First-principles data

* CdCN2 (R-3m): r2SCAN+D3(BJ)-ATM (remark: without LO-TO splitting) highest-frequency Γ mode without LO–TO splitting 2049 cm⁻¹